Calculated properties

gaseous SO2Br2⁺, doublet, cation of: dibromodioxosulfur by ωB97X-D3(BJ) -> Hirshfeld charge on S 0.55 e, Hirshfeld (stockholder) charge of each O atom -0.15 e, Hirshfeld (stockholder) charge of each Br atom 0.37 e, Hirshfeld spin population on the S atom 0.01, Hirshfeld ρs per O atom -0.01, Hirshfeld ρs per Br atom 0.51
gaseous SF6⁻, doublet, anion of: sulfur hexafluoride by ωB97X-D3(BJ) -> Hirshfeld charge on S 0.46 e, lowest F Hirshfeld atomic charge -0.37 e, max. Hirshfeld charge on one F atom -0.17 e, Hirshfeld spin population on the S atom 0.25, lowest Hirshfeld spin population on a single F atom 0.03, maximum Hirshfeld atomic spin population for F 0.28